r2SCAN meta-GGA predicts that Al2Ir2Fe2TiZr (P-4m2, tetragonal) has a volume of 14.0 Å³ per atom.
r2SCAN+rVV10 predicts that RhPd3Te8 (C2/m, monoclinic) has a volume of 24.4 Å³ per atom.